Calculated properties

As4S4TeSe (Imm2) by r²SCAN+D3(BJ) → average bond length from Se to its 2 closest atoms 2.492 Å
Sb8Te4SeS7 (Pm) by PBE+D3(BJ) → average bond length from Se to its 2 closest atoms 2.718 Å, average bond length from Te to its 2 closest atoms 2.940 Å